| compound | symmetry | case | theory | remark | result |
|---|---|---|---|---|---|
| Mg$_2$RhGa | P6$_3$/mmc | - | HSE | - | DOS within ~0.4 eV of E$_F$ 0.449 states/eV per atom |
| CdAuSn | F$\bar{4}$3m | - | revTPSS | - | DOS within ~0.4 eV of E$_F$ 0.331 states/eV per atom |
| Zr$_5$Zn | P4/mmm | - | optB86b-vdW | - | DOS within ~0.4 eV of E$_F$ 1.221 states/eV per atom |
| Sr$_4$TaTi$_3$O$_{12}$ | Im$\bar{3}$m | neutral O vacancy (next to 1 Ta and 1 Ti), 40-site supercell | HSE | - | DOS within ~0.4 eV of E$_F$ 0.178 states/eV per atom |
| Pt$_3$Ni$_2$CuAl$_6$ | P2/m | Au replacing Ni, substituted fraction x = 1/4 | GGA-PBEsol | - | DOS within ~0.4 eV of E$_F$ 0.304 states/eV per atom |
| BaSi$_2$ | P6/mmm | neutral Ba self-interstitial, 36-site supercell | r²SCAN | - | DOS within ~0.4 eV of E$_F$ 0.457 states/eV per atom |
| La$_2$Au$_3$Zn$_4$Ga | P$\bar{4}$m2 | In replacing Zn (site 1 of 3), substituted fraction x = 1/16 | GGA-PBEsol | - | DOS within ~0.4 eV of E$_F$ 0.611 states/eV per atom |
| ThIrSi$_3$ | I4mm | - | HSE | - | DOS within ~0.4 eV of E$_F$ 0.300 states/eV per atom |
| L12 VCo$_3$ | - | - | TASK | - | DOS within ~0.4 eV of E$_F$ 0.856 states/eV per atom |
| Sr$_2$PdZn$_5$ | P2$_1$/m | Cu replacing Zn (3-fold site), substituted fraction x = 1/20 | HSE03 | - | DOS within ~0.4 eV of E$_F$ 0.415 states/eV per atom |
| TiAg$_4$ | C2/m | W replacing Ti, substituted fraction x = 1/6 | r²SCAN | - | DOS within ~0.4 eV of E$_F$ 0.763 states/eV per atom |
| CaLa$_2$Ru | C2/m | neutral Ru-on-La antisite defect (3-fold site), 24-site supercell | r²SCAN | - | DOS within ~0.4 eV of E$_F$ 0.818 states/eV per atom |
| La2Au4CuGa3 | P-4m2 | Cd substituting for Au (site 2 of 3), 1 in 16 | GGA-PBEsol | - | DOS within ~0.4 eV of E$_F$ 0.569 states/eV per atom |
| Ti$_2$Zn$_5$Sn | Pbam | - | r2SCAN+SOC | - | DOS within ~0.4 eV of E$_F$ 0.402 states/eV per atom |
| B$_5$N$_4$As | Imm2 | Ge replacing B (next to 3 N), substituted fraction x = 1/25 | HSE | doubtful: the cell isn't fully relaxed | DOS within ~0.4 eV of E$_F$ 0.034 states/eV per atom |
| Hf$_2$Ta$_3$NbW$_2$Si$_4$ | Pm | - | r²SCAN | - | DOS within ~0.4 eV of E$_F$ 0.575 states/eV per atom; G$_{VRH}$ 116.7 GPa; Young's modulus (Voigt–Reuss–Hill average) 296.5 GPa; formation energy referenced to the Fmm2 phases of HfTa$_2$WSi$_2$ and HfNb$_2$WSi$_2$ -0.417 meV/atom; VRH Poisson's ratio 0.270; polycrystalline longitudinal sound velocity 5.418 km/s |
| YAu$_2$Al$_4$Si | P4/nmm | In replacing Au (5-fold site), substituted fraction x = 1/8 | r2SCAN-L | - | DOS within ~0.4 eV of E$_F$ 0.230 states/eV per atom |
| Mg$_5$Zn | R32 | - | SCAN+rVV10 | doubtful | DOS within ~0.4 eV of E$_F$ 0.311 states/eV per atom |
| Ti2SnN | P63/mmc | Pb substituting for Sn, 1 in 8 | r²SCAN | - | DOS within ~0.4 eV of E$_F$ 0.623 states/eV per atom |
| Sn2Si5 | P1 | Al substituting for Si (site 10 of 10), 1 in 20 | HSE | - | DOS within ~0.4 eV of E$_F$ 0.098 states/eV per atom |
| Ca$_3$Nb$_3$Ir$_6$Al$_2$Zn | F222 | - | r²SCAN | - | DOS within ~0.4 eV of E$_F$ 0.635 states/eV per atom; formation energy referenced to the I$\bar{4}$m2 phases of CaNbIr$_2$Al and CaNbIr$_2$Zn -5.521 meV/atom |
| Mg5Ag2Zn | Pbam | neutral Zn vacancy, 32-atom cell | HISS | - | DOS within ~0.4 eV of E$_F$ 0.254 states/eV per atom |
| Nb4MoCN4 | P3m1 | - | rev-vdW-DF2 | - | DOS within ~0.4 eV of E$_F$ 0.193 states/eV per atom |
| Hf$_8$C$_3$N$_2$ | C2/m | - | r2SCAN+SOC | - | DOS within ~0.4 eV of E$_F$ 0.379 states/eV per atom |
| Ag$_2$Cu$_3$Al$_8$ | Cmmm | Zn replacing Ag, substituted fraction x = 1/4 | r²SCAN | - | DOS within ~0.4 eV of E$_F$ 0.249 states/eV per atom |
| Hf2Cu2Ga | P4/mbm | neutral Cu interstitial, 30-atom cell | BEEF-vdW | - | DOS within ~0.4 eV of E$_F$ 0.634 states/eV per atom |
| MgLaCu$_2$Al | I$\bar{4}$m2 | Sr replacing La, substituted fraction x = 1/5 | GGA-PBEsol | - | DOS within ~0.4 eV of E$_F$ 0.702 states/eV per atom |
| Ba$_2$Pd$_6$BAs | R$\bar{3}$m | P replacing B, substituted fraction x = 1/4 | r2SCAN+D3(BJ)-ATM | - | DOS within ~0.4 eV of E$_F$ 0.486 states/eV per atom |
| Cu$_3$AsSe$_4$ | I$\bar{4}$2m | P replacing Se, substituted fraction x = 1/16 | GGA-PBEsol | - | DOS within ~0.4 eV of E$_F$ 0.395 states/eV per atom |
| HfRh$_6$Sb | P4/mmm | - | optB86b-vdW | - | DOS within ~0.4 eV of E$_F$ 0.757 states/eV per atom |
| Co$_2$FeAl | Fm$\bar{3}$m | Mn replacing Co, substituted fraction x = 1/16 | HSE | - | DOS within ~0.4 eV of E$_F$ 0.349 states/eV per atom; spin polarization P close to the Fermi level -23.54 %; total spin magnetic moment of the cell 44.11 μ_B; max. atomic spin moment m$_s$ 3.553 μ_B |
| WAl$_{12}$ | Im$\bar{3}$ | Li replacing Al, substituted fraction x = 1/48 | r²SCAN | - | DOS within ~0.4 eV of E$_F$ 0.350 states/eV per atom |